According to GGA-PBEsol, VRu3Ir2 [P-62m] has a resistivity at 300 K of a square wire 8 nm wide of 25.2 μΩ cm.